DFT results

crystal & space group & case & theory & remark & result \\
\hline
amorphous In-Ga-Zn oxide (In:Ga:Zn = 4:2:3) & - & hydroxyl's O at interstitial H (charge -1; with two electrons trapped on metals) & LAK on r2SCAN geometries & such values missed their lab check; a learned potential made the glass; most sites may ionize in a larger cell; some sites include a lasting rearrangement of the glass; most sites are probably less stable than at charge +1 & mean abs(C_Q) of ¹⁷O bonded to 2 In and 1 Zn (5 sites) 5.41 MHz; size of the quadrupole coupling C_Q of ¹⁷O (mean over the 3 sites where it's bonded to 3 In) 5.43 MHz; mean abs(C_Q) of ¹⁷O bonded to 1 In and 2 Zn (4 sites) 5.59 MHz \\
the first intermediate in the aqueous cleavage of the Ge-O bond of Ge(OH)3-OSiH3 (a cluster model of SiGe's oxide) by HF with H3O⁺ & - & 3 further explicit waters, etchant at 1 mol/L, its parts already together, associative path; at this point: adduct & B3LYP-D4/C-PCM & - & Ge–O distance to the leaving group 1.861 angstrom; new Ge–F bond length 1.876 angstrom; ∠(new bond, bond to LG) 179 deg \\
bare Ru(0001) surface & - & reaction Ru(EtCp)2 → C14H17Ru* + H* (by C-H scission; Ru(EtCp)2 = bis(ethylcyclopentadienyl)ruthenium) at a full inhibitor layer of 1,2-ethanedithiol (bound by ethanedithiol → C2H5S2* + ½ H2; 3.2 per nm²), 1.57 nm² cell, gas at 10 Pa & transition-state theory on r2SCAN+rVV10 & not checked against measurements; assumes that the H is carried off; other bonds change too; the inhibitors move aside, over an unknown barrier; with estimated vibrations & log10 of the net turnover frequency in s⁻¹ at 150 °C, neglecting competing reactions -3.8; log10 of the net turnover frequency in s⁻¹ at 250 °C, neglecting competing reactions -3.4; log10 of the net turnover frequency in s⁻¹ at 350 °C, neglecting competing reactions -3.0 \\
Mo_S in free-standing monolayer 2H-MoS$_{2}$ under 2% biaxial compressive strain & - & - & rev-vdW-DF2 & such values missed their lab check & (+1/0) defect level above the top of the valence band 0.48 eV; donor ionization energy (+1/0) 1.33 eV; vacuum-aligned ε(+1/0) -5.59 eV; acceptor ionization energy (0/-1) 1.52 eV; (0/-1) defect level below the bottom of the conduction band 0.29 eV; vacuum-aligned ε(0/-1) -4.55 eV \\
4H-carborundum & P6$_{3}$mc & tantalum at an interstitial site (Ta$_{\mathrm{i}}$), 4H polytype, charge -1 & r²SCAN & - & average net Bader charge of 3 carbon atoms at a distance of 2.2 Å from the defect centre -2.67 e; average net Bader charge of 3 silicon atoms at a distance of 2.3 Å from the defect centre 2.56 e; average net Bader charge of 3 carbon atoms at a distance of 2.4 Å from the defect centre -2.59 e; average net Bader charge of 3 silicon atoms at a distance of 2.4 Å from the defect centre 2.46 e; average net Bader charge of 3 silicon atoms at a distance of 3.7 Å from the defect centre 2.73 e; average net Bader charge of 3 carbon atoms at a distance of 3.7 Å from the defect centre -2.74 e \\
cleavage of the Y–O bond of Y(OH)$_{2}$(H$_{2}$O)–OSi(OH)$_{3}$, a molecular model of yttrium silicate, by H$_{2}$O$_{2}$ in aqueous solution with retention of the O–O linkage & - & 3 further explicit waters, etchant at 1 mol/L, a path on which the metal first binds the new group & r2SCAN-D4/SMD//B3LYP-D4 & this method missed its lab check; the change with temperature is unreliable; the metal has fewer neighbors than in many solids, so may react far more easily than its film; the metal may hold too few waters; ωB97M-V's barriers on metals are below measured ones; forms with a further bridge, which can be much lower, were left out & log₁₀(k$_{TST}$/s⁻¹) per bond (80 °C, [etchant] = 1 M) 4.7 \\
MoCl$_{3}$ adsorbed on the Mo/N-terminated (001) surface of β-Mo$_{2}$N & - & - & detailed balance with unit sticking on optB88-vdW//rev-vdW-DF2 & the same calculation in rev-vdW-DF2 missed its lab check on binding energies; some starts fell apart, so it may be short-lived & log10 k$_{des}$(200 °C) in s⁻¹ -36.8; log10 k$_{des}$(300 °C) in s⁻¹ -27.2; log10 k$_{des}$(400 °C) in s⁻¹ -20.5 \\
rutile TiO2 & - & (100) film at -3% biaxial strain, space group Pnnm & r2SCAN+rVV10 & not checked against measurements & E(strained) − E(stress-free) 57.2 meV per formula unit; mean biaxial stress (negative if compressive) -10.0 GPa \\